Calculations on Ta3W2Al6 (Cmmm, no. 65) with r²SCAN yield an average nearest-neighbor distance around W (CN = 13) of 2.882 Å.